Within r2SCAN meta-GGA, Bi24O33(PO4)2 [#16] is found to have a clamped-ion dielectric permittivity ε(∞) of 5.46, a lowest zone-center optical phonon frequency of 19 cm^-1, a top of the phonon spectrum at Γ with the LO–TO correction applied of 981 cm^-1 and a mean polar phonon frequency of 50 cm^-1.